Computed values

With HSE06, we obtain for ordered Mg₀.₄Cd₀.₆S (space group Imm2, #44) (under biaxial strain of +2% in the (100) plane, other dimensions fixed) a calculated E_g (direct) of 2.602 eV.

Calculations on Ni5PdSn2 (space group I4/mmm) with PBEsol yield an aggregate compressional wave velocity V_P of 5.444 km/s, a polycrystalline shear wave velocity of 2.878 km/s and a θ_D^el of 406.9 K.

Calculations on CaMgSe₂ (space group P4/mmm, #123) (under biaxial strain of -1.5% in the (100) plane, other dimensions fixed) with HSE06 yield a calculated E_g of 2.1 eV.

With MACE-MPA-0 (machine-learned potential), we obtain for Sr₂Zn₃Al (space group P-6m2, #187) a lowest ω_opt(Γ) (< 0 if imaginary) of 56.55 cm^-1.